orthorhombic AlPt₂Y₆ (space group #71) by r2SCAN -> first-neighbor distance r(Y–Pt) 2.76 angstrom, first-neighbor distance r(Y–Al) 3.10 angstrom
Ca2Co3O8 (space group P-1) by HSE06 -> calculated smallest direct gap 2.74 eV
tetragonal Ag₄Al₃Ba₂Mg (space group #115) by r2SCAN -> first-neighbor distance r(Ag–Al) 2.68 angstrom, first-neighbor distance r(Mg–Ag) 2.77 angstrom, first-neighbor distance r(Ba–Ag) 3.53 angstrom
Ti4NbPt5 (space group P4/mmm) by r2SCAN -> magnetization M 0.00 μB/atom
Cu8AlSi2 (space group Immm) by r2SCAN -> ⟨q_Bader⟩(Cu) -0.22 e, ⟨q_Bader⟩(Al) 1.62 e, ⟨q_Bader⟩(Si) 0.07 e
Rb3Mn2H9 (space group R-3c) by HSE06 -> calculated band gap Eg 2.53 eV
LiTlZnCl4 (space group P21/m) by r²SCAN+rVV10 -> main component Vzz of the EFG tensor at Li 0.025 ×10²¹ V/m², η of the EFG at Li 0.36, magnitude of CQ(Li) 0.025 MHz, frequency of the uppermost Li NQR line 0.013 MHz, main component Vzz of the EFG tensor at Tl -3.28 ×10²¹ V/m², η of the EFG at Tl 0.69
orthorhombic Nb₁₂RuSn₃ (space group #47) by r2SCAN -> calculated band gap Eg 0.00 eV
monoclinic Cl₂F₄ReTl₂ (space group #12) by r²SCAN+rVV10 shifted to the HSE06 gap -> index of refraction at 589 nm for light polarized 25° from the c-axis 1.88, index of refraction along b at a wavelength of 589 nm 1.93, n(589 nm) at 22° from the a axis 2.04
monoclinic Er₂Rb₃S₆Sm (space group #12) by r²SCAN+rVV10 shifted to the HSE06 gap -> n(0) 2.15, high-frequency dielectric constant 4.63, index of refraction at 589 nm 2.25, birefringence in the long-wavelength limit 0.088, Δn at 589 nm 0.110, Vd 16
CaRhF6 (space group R-3) by r2SCAN -> energy above the hull (EAH) 0.0 meV atom⁻¹, E_coh per atom 4.27 eV/atom, ρ_calc 3.67 g/cm³
tetragonal IrO₄Rb₃ (space group #139) by r2SCAN -> first-neighbor distance r(Ir–O) 1.85 angstrom, first-neighbor distance r(Rb–O) 2.77 angstrom